{"formula": "CdMnTe2", "sg": "P4/mmm", "xc": "WC", "remark": "not the ground state; doubtful: it includes the strain energy of another functional's geometry", "relative energy E_rel (reference: Pmn21 structure) [meV per atom]": 53.95}
{"formula": "V2WNbO8", "sg": "Cmm2", "case": "spin-restricted", "xc": "GGA-PBEsol", "theoretical energy band gap [eV]": 0.00}
{"formula": "In2GaP3", "sg": "I-4m2", "xc": "PET-OMat-S (machine-learned potential)", "remark": "without LO-TO splitting", "highest Γ-point phonon frequency [cm⁻¹]": 333}
{"formula": "2H-silver", "xc": "GGA-PBEsol", "mean density of states in a window of roughly ±0.2 eV centred on EF [states/eV per atom]": 0.290, "VRH shear modulus G [GPa]": 35.43, "Hill Young's modulus EH [GPa]": 96.53, "elastic constant C11 [GPa]": 165.0, "elastic constant C12 [GPa]": 101.2, "elastic constant C13 [GPa]": 80.61, "experimental value": "Ag (Fm-3m): shear modulus 30.3 GPa (293 K, isotropic aggregate), Young's modulus 82.7 GPa (isotropic)"}
{"formula": "ReTa", "sg": "Cmmm", "case": "uniaxial strain ∥ [010]: +1%, transverse dimensions constant", "xc": "DFT-LDA", "mean density of states in a window of roughly ±0.2 eV centred on EF [states/eV per atom]": 0.526, "⟨vF⟩ [10⁵ m/s]": 7.025, "energy difference ΔE with respect to the unstrained lattice [meV per atom]": 2.312, "applied uniaxial stress (σ > 0 for tension) [GPa]": 4.508}
{"formula": "Sn3SiO8", "sg": "Cmmm", "xc": "r²SCAN", "remark": "doubtful: it includes the strain energy of another functional's geometry", "formation energy [eV/atom]": -2.08}
{"formula": "TaSbO5", "sg": "Pm", "case": "(001) biaxial strain, ε = -4.5%", "xc": "GGA-PBEsol", "energy difference ΔE with respect to the unstrained lattice [meV per atom]": 56.24, "avg. in-plane stress (+ = tension) [GPa]": -12.08}
{"formula": "IrPt3Ni4Si8", "sg": "Pm", "xc": "PET-OMat-S (machine-learned potential)", "formation energy [eV/atom]": -0.57}